Simulation summary

[DD-PBE0] ZnGa₂SnN₄ (I4̄), neutral Zn_Sn center, 40-atom host supercell (remark: doubtful: the k-mesh, or the interpolation on it, may be too coarse): calculated widest band gap in the vicinity of the Fermi level = 1.443 eV, total magnetization of the cell = 0.250 μB, largest local magnetic moment (spin contribution) = 0.042 μB
[DFT (r2SCAN)] Rh₂Pt₃ (I4/mmm): enthalpy of formation = -0.02 eV atom⁻¹
[DFT (PBEsol)] Mg₂CdS₂Se(010) surface (Cmc2₁), 3.6 Å slab: calculated Eg (direct) = 2.933 eV
[hybrid DFT (HSE06)] BaBiS2F (P4/nmm), (100) surface, 8.4 Å film: calculated band gap = 1.73 eV
[optPBE-vdW] Ag2CuSnS4 (I-4), neutral O interstitial, 32-atom cell, from the pure elements (remark: doubtful: it includes the strain energy of another functional's geometry): defect formation energy = -0.39 eV
[hybrid DFT (HSE06)] CoSn4 (Ccce), (010) surface, 5.7 Å film (remark: doubtful: it includes the strain energy of another functional's geometry): surface energy σ = 0.59 J/m^2
[DFT (r2SCAN)] Ti₂NbC (C2/m): enthalpy of formation = -0.52 eV atom⁻¹
[DFT (PBEsol)] Li₂SiO₃ (Cmc2₁), neutral Hᵢ center, 36-atom host supercell: maximum change in position of a host atom = 0.702 Å